Within r2SCAN meta-GGA, a (101) film of Mg4GaSn (about 11 Å thick ({111} on the underlying cubic axes)) is found to have a workfunction of 3.71 eV.